DFT results

Calculations on MgO (magnesia) (space group Fm-3m) (gap: G0W0, wavelength: 589, thickness: 500) with r²SCAN yield a calculated Kane energy E<sub>P</sub> of the lowest direct interband transition of 12.29 eV.

Calculations on barium iridium tantalum oxide (Ba<sub>2</sub>IrTaO<sub>6</sub>) (space group Fm-3m) (gap: HSE06, wavelength: 589, thickness: 500) with r²SCAN yield a calculated Kane energy E<sub>P</sub> of the lowest direct interband transition of 0.00 eV.

Calculations on Cd(IO3)2 (space group C2/c) (gap: HSE06, wavelength: 589, thickness: 500) with r²SCAN+rVV10 yield a calculated Kane energy E<sub>P</sub> of the lowest direct interband transition of 0.12 eV.

With r²SCAN+rVV10, we obtain for magnesium cadmium chloride (MgCd<sub>3</sub>Cl<sub>8</sub>) (space group R-3m) (gap: HSE06, wavelength: 589, thickness: 500) a calculated Kane energy E<sub>P</sub> of the lowest direct interband transition of 0.00 eV.

Calculations on ScAlCO (space group P6<sub>3</sub>mc) (gap: HSE06, wavelength: 589, thickness: 500) with r²SCAN+rVV10 yield a calculated Kane energy E<sub>P</sub> of the lowest direct interband transition of 0.38 eV.

Calculations on double perovskite calcium orthotellurate (gap: HSE06, wavelength: 589, thickness: 500) with r²SCAN yield a calculated Kane energy E<sub>P</sub> of the lowest direct interband transition of 0.00 eV.

With r²SCAN+rVV10, we obtain for Lu<sub>3</sub>O<sub>3</sub>SCl (space group R-3m) (gap: HSE06, wavelength: 589, thickness: 500) a calculated Kane energy E<sub>P</sub> of the lowest direct interband transition of 0.00 eV.

With r²SCAN, we obtain for calcite-type AlBO3 (space group R-3c) (gap: HSE06, wavelength: 193, thickness: 500) a calculated Kane energy E<sub>P</sub> of the lowest direct interband transition of 0.20 eV.

Calculations on barium copper sulfide (BaCu<sub>2</sub>S<sub>2</sub>) (space group C2/m) (gap: HSE06, wavelength: 589, thickness: 500) with r²SCAN yield a calculated Kane energy E<sub>P</sub> of the lowest direct interband transition of 0.06 eV.

With r²SCAN, we obtain for ilmenite NaBiO3 (space group R-3) (gap: HSE06, wavelength: 589, thickness: 500) a calculated Kane energy E<sub>P</sub> of the lowest direct interband transition of 0.00 eV.